Calculations on an O atom (bonded to 1 In, 1 Ga and 1 Zn; 3.62 Å from the defect) at interstitial H (charge -1; as H on metal; nearest metals In at 1.8 Å, Ga at 3.0 Å, Ga at 3.0 Å, In at 3.0 Å and Zn at 3.1 Å) in low-density non-crystalline InGaZnO4 (mass density 4.75 g/cm³) with r²SCAN (remark: such values missed their lab check; a learned potential made the glass; usually not the lowest form at this charge) yield a quadrupole coupling C_Q of ¹⁷O of -4.31 MHz and a field-gradient asymmetry η of 0.89.